First-principles data

[rev-vdW-DF2] SiH4* dissociation to SiH3* + H* on O/Mo(110) with 8.0 O atoms/nm², cell cross-section 1.12 nm^2 (remark: not checked against measurements; the layer rearranges into a higher form than its reference, and a lower one may exist; an adsorbed state may be short-lived; it may split as it lands): reaction energy for separately adsorbed reactants and products = 0.21 eV
[r2SCAN+rVV10//rev-vdW-DF2] RuO(CH2CHCH2)* dissociation into RuO* and CH2CHCH2* on Ru(0001) (remark: this method puts whole depositions too far uphill): reaction energy for separately adsorbed reactants and products = 0.21 eV
[r2SCAN+rVV10//rev-vdW-DF2] the reaction AlH(CH3)2Cl* + Rh(PF3)2* → Al(CH3)2Cl* + RhH(PF3)2* on Al/Rh-terminated RhAl(110) (remark: this method puts whole depositions too far uphill; a bond is so stretched that an adsorbate may be little more than its pieces): reaction energy for separately adsorbed reactants and products = 0.29 eV
[rev-vdW-DF2] elementary step AlH(CH3)2I* + * → Al(CH3)2I* + H* on θ-CuAl2(001) with Al termination (remark: this method puts whole depositions too far uphill): reaction energy for separately adsorbed reactants and products = 0.17 eV
[r2SCAN+rVV10//rev-vdW-DF2] the reaction CH2NH* → CH2* + NH* on Si-terminated hexagonal MoSi2(10-11) (remark: not checked against measurements): reaction energy for separately adsorbed reactants and products = -0.60 eV
[RPBE//r2SCAN+rVV10] Si(100) 2×1 with both atoms of every dimer bearing one F, etch step (*Ge)(*Si)(*SiF)SiF + F2(g) → (*Ge)(*Si)SiF2 + *SiF2 (F2 breaking the Si-Si dimer bond; Ge in place of one of the site's Si neighbours), 1.18 nm^2 surface supercell (remark: not checked against measurements): reaction energy ΔE_r from the isolated reactants to the product = -7.26 eV
[r2SCAN+rVV10] bare W(110), reaction Mo(NtBu)2(NMe2)2 → Mo(NtBu)2(NMe2)* + NMe2* (Mo(NtBu)2(NMe2)2 = bis(tert-butylimido)bis(dimethylamido)molybdenum) at a full inhibitor layer of trimethoxy(propyl)silane (bound by Si(nPr)(OMe)3 → SiC5H13O2* + CH2O* + ½ H2; 2.0 per nm²), less one molecule per cell,, 1.48 nm² cell (remark: not checked against measurements; the reference layer relaxed to a lower form): ΔE_r for forming the adsorbed products from the non-interacting reactants = -2.00 eV
[RPBE//rev-vdW-DF2] dissociative splitting of P2(ads) to 2 P(ads) over Si-terminated NbSi2 (10-12) (remark: not checked against measurements; the surface itself rearranges): reaction energy for separately adsorbed reactants and products = -0.28 eV
[RPBE//r2SCAN+rVV10] hydroxylated monoclinic HfO2(001) with 7.6 bridging OH/nm², reaction O-H* + (O)2HfCl2* → (O)3HfCl* + HCl (later ligand exchange; following O-H* + HfCl4 → O-HfCl3* + HCl and then O-H* + O-HfCl3* → (O)2HfCl2* + HCl; the grafted Hf is bonded to three O of the surface; one surface proton has also moved), periodic surface cell, 1.06 nm² (remark: not checked against measurements; may be largely strain): E_rxn to fully separated products = 0.76 eV, reaction energy to the adsorbed products, before desorption = 0.73 eV, desorption energy of the gas-phase product = 0.03 eV
[HSE06-D3(BJ)//r2SCAN+rVV10] methylated amorphous SiO2 (a model of SiOCH), with 2.8 Si-CH3 and 1.4 OH per nm², reaction [C4H9O3P]H* + HfCl4 → [C4H9O3P]HfCl3* + HCl at a full inhibitor layer of butylphosphonic acid (bound by BuPO3H2 + OH* → PC4H10O3* + H2O; 0.7 per nm²), 1.45 nm² cell (remark: not checked against measurements; a chelated product may be lower; one patch of a glass that a learned potential made; the slab may have a lower form): overall reaction energy, separated reactants to separated products = -0.41 eV
[rev-vdW-DF2] CHNH* dissociation into HCN* and H* on the Si-terminated C49-TiSi2(021) surface (a < c < b) (remark: not checked against measurements): reaction energy for separately adsorbed reactants and products = -0.19 eV
[RPBE//r2SCAN+rVV10] clean (100) surface of TiN, reaction Hf(NO3)4 → HfN3O9* + NO3* (in which further bonds part too), simulation cell cross-section 1.16 nm² (remark: not checked against measurements; other bonds change too): ΔE_r for forming the adsorbed products from the non-interacting reactants = -4.71 eV